Simulation summary

compound, symmetry, case, method, remark, result
Al7BN8, Cm, "Gd_Al, ordered alloy, Wyckoff position 4b coordinated by 4 N atoms at 1.90 Å on average, using elemental reservoirs", rev-vdW-DF2 with HSE06 band edges, not converged with the cell's size; the guest's 4f shell is frozen; not checked against measurements, E_form (EF at midgap) 2.03 eV; ground-state defect charge for EF − EV = Eg/2 0.00 e
MgZn3Se4, P-43m, "Rh on Zn's site, an ordered alloy, with the pure elements as reservoirs", rev-vdW-DF2 with HSE06 band edges, not checked against measurements, E_form (EF at midgap) 2.82 eV; ground-state defect charge for EF − EV = Eg/2 0.00 e
luzonite-type Ga3AlAs4, -, "Gd_Ga, ordered alloy, chemical potentials referenced to the elemental phases", r2SCAN with HSE06 band edges, the guest's 4f shell is frozen; not checked against measurements, E_form (EF at midgap) -0.36 eV; ground-state defect charge for EF − EV = Eg/2 0.00 e
cubic Sc2O3, -, "Fe_Sc, substitutional 8a site bonded to 6 O, mean bond length at the site 2.12 Å, atoms exchanged with the pure elemental phases", rev-vdW-DF2 with HSE06 band edges, not checked against measurements, E_form (EF at midgap) 6.32 eV; ground-state defect charge for EF − EV = Eg/2 0.00 e
ZnTe, -, "Pd_Zn, using elemental reference phases for the atomic chemical potentials", rev-vdW-DF2 with HSE06 band edges, not checked against measurements, E_form (EF at midgap) 1.39 eV; ground-state defect charge for EF − EV = Eg/2 -1 e
zinc-blende CdTe, F-43m, "Er on Cd's site, with the pure elements as reservoirs", rev-vdW-DF2 with HSE06 band edges, the guest's 4f shell is frozen; not checked against measurements, E_form (EF at midgap) -1.44 eV; ground-state defect charge for EF − EV = Eg/2 1 e
BiSbTe3, P2/m, "Pt_Sb, ordered alloy, chemical potentials referenced to the elemental phases", rev-vdW-DF2 with HSE06 band edges, an unsure finite-size correction; not checked against measurements, E_form (EF at midgap) 0.46 eV; ground-state defect charge for EF − EV = Eg/2 1 e
orthorhombic GeSe, -, "Sc_Ge, using elemental reference phases for the atomic chemical potentials", r2SCAN+rVV10 with HSE06 band edges, not checked against measurements, E_form (EF at midgap) -2.74 eV; ground-state defect charge for EF − EV = Eg/2 1 e
Ge4SeS3, P-1, "I_S, ordered alloy, 2i site 3-fold coordinated by Ge, average bond length 2.43 Å, elemental reservoirs", HSE06, not checked against measurements, E_form (EF at midgap) 1.12 eV; ground-state defect charge for EF − EV = Eg/2 1 e; formation energy E_f of the defect with charge +1 for a Fermi level at the top of the valence band 0.30 eV; formation energy E_f of the defect with charge 0 for a Fermi level at the top of the valence band 1.74 eV
GaP, -, "I_P, using elemental reference phases for the atomic chemical potentials", r2SCAN with HSE06 band edges, not converged with the cell's size; not checked against measurements, E_form (EF at midgap) 2.60 eV; ground-state defect charge for EF − EV = Eg/2 2 e
GaAl3P4, P-43m, "B on Ga's site, an ordered alloy, with the pure elements as reservoirs", HSE06, not checked against measurements, E_form (EF at midgap) 1.53 eV; ground-state defect charge for EF − EV = Eg/2 0.00 e; formation energy E_f of the defect with charge 0 for a Fermi level at the top of the valence band 1.53 eV
argutite (germania), -, "substitutional Gd on the Ge site, μ_i = μ_i(pure element) for every species", HSE06, the guest's 4f shell is frozen; not checked against measurements, E_form (EF at midgap) -0.98 eV; ground-state defect charge for EF − EV = Eg/2 -1 e; formation energy E_f of the defect with charge +1 for a Fermi level at the top of the valence band 0.38 eV; formation energy E_f of the defect with charge 0 for a Fermi level at the top of the valence band 0.50 eV; formation energy E_f of the defect with charge -1 for a Fermi level at the top of the valence band 0.91 eV
Al2SbAs, P-4m2, "C_Al, ordered alloy, chemical potentials referenced to the elemental phases", rev-vdW-DF2 with HSE06 band edges, not checked against measurements, E_form (EF at midgap) 4.37 eV; ground-state defect charge for EF − EV = Eg/2 1 e
MgZnSe2, P-4m2, "Ti_i, ordered alloy, chemical potentials referenced to the elemental phases", HSE06, a lower state may be missing; a hybrid suits this metal reservoir poorly; not checked against measurements, E_form (EF at midgap) 0.54 eV; ground-state defect charge for EF − EV = Eg/2 2 e; formation energy E_f of the defect with charge +4 for a Fermi level at the top of the valence band -2.72 eV; formation energy E_f of the defect with charge +3 for a Fermi level at the top of the valence band -2.69 eV; formation energy E_f of the defect with charge +2 for a Fermi level at the top of the valence band -2.40 eV; formation energy E_f of the defect with charge +1 for a Fermi level at the top of the valence band -0.51 eV
GaAlSb2, P-4m2, "H_Sb, ordered alloy, chemical potentials referenced to the elemental phases", rev-vdW-DF2 with HSE06 band edges, not checked against measurements, E_form (EF at midgap) 2.27 eV; ground-state defect charge for EF − EV = Eg/2 0.00 e
Aurivillius-phase SrBi2Ta2O9, Cmc21, "Li_i, using elemental reference phases for the atomic chemical potentials", HSE06, a lower state may be missing; not checked against measurements, E_form (EF at midgap) -2.00 eV; ground-state defect charge for EF − EV = Eg/2 1 e; formation energy E_f of the defect with charge +1 for a Fermi level at the top of the valence band -3.87 eV